Calculations on Co(CH3C(O)CHC(CH2)O)(acac) adsorbed on Co(0001) (acac: acetylacetonate) with rev-vdW-DF2 yield a shortest Co(adsorbate)–Co(surface) bond length of 2.39 Å, a smallest bond length between C of the adsorbate and Co of the surface of 2.05 Å, a smallest bond length between O of the adsorbate and Co of the surface of 2.02 Å, a maximum C–C bond distance in the adsorbate of 1.51 Å, a longest cobalt-oxygen bond length in the adsorbate of 1.89 Å and a longest carbon-oxygen bond length in the adsorbate of 1.36 Å.
Calculations on Co(NO) adsorbed on Al/Co-terminated CoAl(110) with rev-vdW-DF2 yield a shortest Co(adsorbate)–Co(surface) bond length of 2.24 Å, a smallest bond length between Co of the adsorbate and Al of the surface of 2.55 Å, an internal Co-N bond length of the adsorbate of 1.64 Å and an internal N-O bond length of the adsorbate of 1.17 Å.